Calculated properties

Crystal & Space group & System & Theory & Remark & Substitution energy E$_{sub}$ [eV] \\
\hline
TiSi2 & C2/c & Mo substituting for Si (12-fold site), 1 in 20 & MACE-MPA-0 (machine-learned potential) & - & 1.16 \\
Co2GeSi & R3 & Sb substituting for Ge (site 2 of 2), 1 in 8 & GGA-PBEsol & - & 1.50 \\
Pt$_{2}$CaO$_{4}$ & #131 & $\mathrm{Cu_{Pt}}$ defect, 1-in-8 replacement & HSE06 hybrid DFT & - & 0.07 \\
Bi$_{2}$Ba$_{5}$OSe & #123 & $\mathrm{Sb_{Se}}$ defect, 1-in-4 replacement & SCAN & doubtful: it includes the strain energy of another functional's geometry & 2.47 \\
ZnCaTeO$_{5}$ & #15 & $\mathrm{Ga_{Zn}}$ defect, 1-in-4 replacement & rev-vdW-DF2 & doubtful: it includes the strain energy of another functional's geometry & -0.89 \\
NiRuY$_{2}$ & #123 & $\mathrm{La_{Y}}$ defect, 1-in-16 replacement & r2SCAN meta-GGA & - & 0.51 \\
Ga$_{6}$PSb$_{5}$ & #25 & $\mathrm{Al_{Ga}}$ defect (site 3 of 4), 1-in-24 replacement & HSE06 hybrid DFT & - & -0.04 \\
Zr3Au2Al & Fd-3m & Mo substituting for Zr, 1 in 12 & GGA-PBEsol & - & 1.35 \\